a-InGaZnO4 model prepared by cooling at 270 K/ps, O atom (bonded to 2 Ga and 1 Zn; to 1 In, 2 Ga and 1 Zn without the defect; 2.79 Å from the defect) at interstitial H (charge -1; as a hydroxyl; nearest metals Zn at 2.4 Å, Ga at 2.4 Å, Ga at 2.8 Å, Ga at 3.4 Å and Ga at 3.6 Å) by r2SCAN meta-GGA (remark: not checked against measurements; a learned potential made the glass; metals trap two of the electrons, and in HSE06 such forms are almost never as stable as charge +1; includes a lasting rearrangement of the glass; without the cell's charged background, about 0.2 eV higher per unit of positive charge; with the core hole its sign may differ) → initial-state O 1s core-level binding energy shift relative to the O average in the defect-free film -0.03 eV, initial-state oxygen 1s core-electron binding energy minus that of the same atom without the defect -0.44 eV